Calculated properties

[optB88-vdW//rev-vdW-DF2] loss of one Cl atom from adsorbed SiCl2 to the Mo(110) surface, leaving SiCl* and Cl*, at a silicon precoverage of 14.3 atoms per nm², A = 1.12 nm² (remark: the same calculation in rev-vdW-DF2 missed its lab check on clean surfaces' barriers): reverse barrier referenced to the products adsorbed separately = 0.74 eV, transition-state level on the energy profile, with the gas-phase reactant as zero = -1.17 eV, transition-state energy relative to that on the clean surface, both referenced to the gas phase = 1.81 eV